{"compound": "polar o-HfO2 with 6.25% of the cations replaced by Nd and 1.56% of the O sites left vacant as compensation", "system": "in-plane lattice fixed to the polar phase's (111) plane at +2% biaxial strain, most stable orientation of this phase, one Hf30Nd2O63 special quasirandom structure", "method": "r2SCAN+rVV10", "effective number of nearest neighbors of Nd": 6.5, "average length of bonds to Nd [Å]": 2.363, "effective number of nearest neighbors of Hf": 6.5, "average length of bonds to Hf [Å]": 2.137, "effective number of nearest neighbors of O": 3.3, "average length of bonds to O [Å]": 2.144}